DFT results

compound & space group & case & theory & energy relative to the unstrained cell [meV/atom] & mean in-plane stress, positive in tension [GPa] \\
\hline
titanium(III) orthophosphate & Cmcm & biaxial ε$_∥$ = +1%, (010) plane & PET-OMAD-S (machine-learned potential) & 1.633 & 2.450 \\